formula	system	functional	remark	QTAIM charge of a single Al atom 2.1 Å away from the defect centre [e]	mean Bader charge per atom for 2 Al atoms lying 2.4 Å from the defect center [e]	mean Bader charge per atom for 2 N atoms lying 2.5 Å from the defect center [e]	QTAIM charge of a single N atom 2.6 Å away from the defect centre [e]	QTAIM charge of a single N atom 3.1 Å away from the defect centre [e]	mean Bader charge per atom for 2 N atoms lying 3.2 Å from the defect center [e]
wurtzite AlN	gallium–vacancy defect pair (Ga_Al–V_N), net charge -1 e	DFT (r2SCAN)	the vacancy's electrons may be shared out unevenly	2.23	1.69	-2.23	-2.25	-2.41	-2.41